Simulation summary

When Cu2AsO4 (I41/amd, tetragonal) is calculated with r2SCAN+U, the V_zz at the Cu nucleus is 2.52 ×10²¹ V/m², the asymmetry parameter η of the Cu EFG tensor is 0.65, the Cu quadrupolar coupling magnitude is 13.4 MHz, the frequency of the uppermost Cu NQR line is 7.16 MHz, the V_zz at the As nucleus is 0.81 ×10²¹ V/m² and the asymmetry parameter η of the As EFG tensor is 0.00.